Computed values

Q: What does GGA-PBEsol give for In<sub>2</sub>AsSb in R3m ([1-100] axis strained uniaxially by +2%)?
A: The average volume per atom is 31.7 Å³/atom.

Task: estimate the PET-OMAD-S (machine-learned potential) result for InSe in I4/mcm.
Answer: average volume per atom 26.4 Å³/atom